Within r2SCAN, Mg4ZnCdO6 [Pm] ((001)-plane biaxial strain: +1%, cell clamped out of plane) is found to have a mean distance to the nearest neighbour of 2.126 Å, a shortest distance from Mg to its first shell of neighbours of 2.082 Å and a longest distance from Mg to its first shell of neighbours of 2.187 Å.